compound  space group  system  theory  remark  result
HfSiO4  -  B migration by the interstitial mechanism, zircon-type, charge +3  RPA+ on HSE06's orbitals  this method missed its lab check  migration barrier along [0 0 1] 0.61 eV
CdBeSe₂  Pna2₁, orthorhombic  V_Be  r2SCAN with HSE06 band edges  further charges may be stable  free-to-bound emission linewidth at room temperature (electron capture in charge state -1) 0.37 eV
SrSnO₃  Cmcm, orthorhombic  V_Sr, in the growth limit that most favours this defect  r2SCAN with HSE06 band edges  further charges may be stable  formation energy in the +2 charge state with the Fermi level at the valence band maximum 2.13 eV; formation energy in the +1 charge state with the Fermi level at the valence band maximum 3.12 eV; formation energy in the 0 charge state with the Fermi level at the valence band maximum 3.85 eV; formation energy in the -1 charge state with the Fermi level at the valence band maximum 4.45 eV; formation energy in the -2 charge state with the Fermi level at the valence band maximum 6.24 eV
Ge₂Sb₂S₅  P3̄m1, trigonal  -  r2SCAN+rVV10  -  formation energy from the elements -0.18 eV per atom
kesterite-type Cu₂ZnSnSe₄  -  Zn_Cu, Wyckoff position 2a at (0, 0, 0), chemical potentials most favourable to the defect  r2SCAN with HSE06 band edges  -  formation energy in the +1 charge state with the Fermi level at the valence band maximum -0.12 eV; formation energy in the 0 charge state with the Fermi level at the valence band maximum 0.66 eV
SnGe3  P-4m2  Ge and Sn on each other's sites, charge: 0  r2SCAN  -  formation energy of a close antisite pair -0.18 eV
BaV₂O₆  C222, orthorhombic  Va_O, 8l site at (0.17, 0.0, 0.7)  r2SCAN with HSE06 band edges  further charges may be stable  ε(2+/+) − Ev 2.93 eV; Ec − ε(2+/+) 1.41 eV
SnB₄S₇  Pmn2₁, orthorhombic  (210) face, S termination above BS and S  r2SCAN  -  S surface-atom displacement along the outward normal, referenced to the slab center 0.22 Å